Calculated properties

Compound; Symmetry; System; Functional; Remark; ΔEf [eV]
NiCoMo2; I4/mmm; neutral Co on the Mo site, 32-atom supercell, referenced to the pure elements; vdW-DF-cx; doubtful: it includes the strain energy of another functional's geometry; 0.56